amorphous HfO2 with 6.7 OH per nm², reaction Hf(NO3)4 → Hf(NO3)3* + NO3* at a full inhibitor layer of acetic acid (bound by AcOH + OH* → C2H3O2* + H2O; 6.7 per nm²), 1.19 nm² cell by ωB97M-V//r²SCAN+rVV10 (remark: not checked against measurements; a surface atom is drawn up, over an unknown barrier; one patch of a glass that a learned potential made) => reaction energy (from the separated reactants to the adsorbed products) 0.41 eV